{"formula": "La2OSeF2", "sg": "P63/m", "xc": "r2SCAN", "mean longitudinal polar phonon [meV]": 44}